Computed values

Task: estimate the r2SCAN result for Ir2Sc3Ge3 (No. 63).
Answer: formation energy -0.96 eV per atom

Task: estimate the r2SCAN result for PtIn6Ga2O8 (Fm-3m).
Answer: density 7.57 g/cm³, energy above competing phases -36 meV/atom and cohesive energy 4.50 eV/atom

Q: What does HSE06 give for Cr3TlO8 (No. 12)?
A: The formation energy is -1.58 eV per atom.

Task: estimate the r2SCAN+rVV10 result for AlSbSe3 (No. 36).
Answer: magnetic moment 0.00 μB per atom

Task: estimate the RPBE result for a (001) slab of VCuK2Te4 (No. 70) (remark: relaxed again to a volume 12% larger than its try's).
Answer: adsorption energy of OOH by RPBE 4.33 eV

Task: estimate the r2SCAN result for a (001) slab of SnLa2Te (No. 141) (remark: on (001), next to La and Sn).
Answer: barrier to splitting gaseous H2 in r2SCAN 0.67 eV, barrier to splitting adsorbed H2 in r2SCAN 0.83 eV, transition-state energy for splitting H2 in r2SCAN 0.67 eV and energy of H2's fragments side by side in r2SCAN 0.66 eV

Task: estimate the r2SCAN result for NiBi2O6 (No. 136).
Answer: largest atomic moment 1.59 μB, magnetisation 0.00 T and lead of parallel spins over the best other order -17 meV per magnetic atom

Task: estimate the r2SCAN result for SnZnCu2Se2S2 (No. 5).
Answer: magnetic moment 0.00 μB per atom

Task: estimate the r2SCAN result for a (110) slab of Nb4Ta4AuAg7O24 (No. 107).
Answer: surface energy 1.06 J/m²

Experiment gives InN (P63mc) a band gap of 0.7 eV (approximate).
Task: estimate the r2SCAN result for rock-salt InN (No. 225).
Answer: computed least direct gap 1.27 eV

Task: estimate the r2SCAN result for Y4N2Se2S (C2/m).
Answer: volume 22.3 Å³ per atom

Q: What does r2SCAN give for a (11-22) slab of CdS (No. 186)?
A: The surface energy is 0.54 J/m².

Q: What does r2SCAN+rVV10 give for Y3LiTe4 (No. 139)?
A: The magnetic moment is 0.00 μB per atom.

Task: estimate the HSE06 result for Y10S19 (No. 86).
Answer: computed band gap 1.22 eV

Task: estimate the HSE06 result for AgMgInSe3 (Cm).
Answer: computed least direct gap 1.25 eV

Task: estimate the r2SCAN result for KNa2GdBr6 (P21).
Answer: shear modulus 7 GPa and Young's modulus 18 GPa

Task: estimate the r2SCAN+rVV10 result for Bi2Sb2S3 (R-3m).
Answer: formation energy -0.29 eV per atom

Task: estimate the r2SCAN result for NiIrSi (F-43m).
Answer: shear modulus 88 GPa and Young's modulus 234 GPa

Measurements on SnTe (Fm-3m) find a density of 6383 kg/m³ (rock salt, 300 K) and a cohesive energy of 568 kJ/mol (heats of formation).
Task: estimate the r2SCAN+rVV10 result for rock-salt SnTe (Fm-3m).
Answer: density 6.41 g/cm³ and cohesive energy 3.24 eV/atom

Q: What does r2SCAN give for In2ZnAs2Se (No. 44)?
A: The magnetic moment is 0.00 μB per atom.

Q: What does r2SCAN give for Ca3Pt2Al3 (Cmcm)?
A: The volume is 22.6 Å³ per atom.

Q: What does HSE06 give for Ta6Ca4O19 (No. 197)?
A: The computed least direct gap is 4.33 eV and the computed band gap with spin-orbit coupling is 4.33 eV.

Q: What does r2SCAN+D4 give for Bi3O2Se3 (No. 139)?
A: The formation energy is -0.79 eV per atom.

Q: What does r2SCAN give for AuPt (No. 166)?
A: The formation energy is 0.02 eV per atom.